First-principles data

| crystal | space group | case | method | remark | result |
|---|---|---|---|---|---|
| AlGaZn₂La | Imm2, No. 44 | - | HSE | - | density of states within about 0.2 eV of the Fermi energy 0.243 states/eV per atom |
| GaIn₄BAs₆ | P1, No. 1 | point defect Ge(B), 1 in 4 | GGA-PBEsol | - | computed occupied-unoccupied gap 0.000 eV |
| In₃PAs₂ | P3m1, No. 156 | point defect V(In)⁰ (site 6 of 6), 48-atom cell, from the pure elements | HSE | doubtful: it includes the strain energy of another functional's geometry | E_f 4.36 eV |
| BiAs₃ (0001) surface | R3̄m, No. 166 | 3.7 Å film | r²SCAN | - | conduction band minimum below the vacuum level 4.09 eV |
| Ga₅CoRh₄ | P4/mmm, No. 123 | - | GGA-PBEsol | - | bulk modulus 208 GPa |
| Co12Al11CdSi6 | P31m | - | DFT-LDA | - | density of states within about 0.4 eV of the Fermi energy 0.600 states/eV per atom |
| CuYMgP₂ | P3m1, No. 156 | - | rMS-RPBEl | - | me* 0.47 m₀ |
| Zr6PtPd | I4/mmm | (100) surface, 7.0 Å film | r2SCAN+D3(BJ)-ATM | - | density of states within about 0.2 eV of the Fermi energy 1.338 states/eV per atom |
| ScTaO4 | P2/m | sheet, 3 layers | rVV10 | - | computed smallest direct gap 3.345 eV |
| Y₄N₂STeSe | Cm, No. 8 | - | PET-OMat-S+D3(BJ) (machine-learned potential) | - | Voigt–Reuss–Hill shear modulus 33.72 GPa; isotropic Young's modulus in the Voigt–Reuss–Hill (VRH) scheme 85.71 GPa; frequency of the highest optical mode at Γ in the computed cell 644.6 cm-1; ν_VRH 0.271; longitudinal wave velocity of the polycrystalline aggregate 4.577 km s⁻¹; transverse elastic wave velocity in the polycrystal 2.565 km s⁻¹ |
| D03 GaFe₃ | - | point defect Sc(Fe) (next to 8 Fe), 1 in 24 | r2SCAN+rVV10 | - | density of states within about 0.4 eV of the Fermi energy 0.752 states/eV per atom; DOS spin polarization near EF -55.01 %; net μ_spin per cell 57.79 Bohr magnetons; maximum spin magnetic moment on a single atom 2.796 Bohr magnetons |
| Bi₂O₂Te | I4/mmm, No. 139 | point defect Cu(Bi), 1 in 10 | PBEsol+DMFT | - | long-time d-shell moment in the paramagnet (maximum over sites) 0.844 Bohr magnetons; highest instantaneous on-site magnetic moment of the d electrons 0.941 Bohr magnetons |